{"compound": "Pd2BC2", "space_group": "I4/mmm, no. 139", "method": "vdW-DF-C09", "calculated energy gap [eV]": 0.00}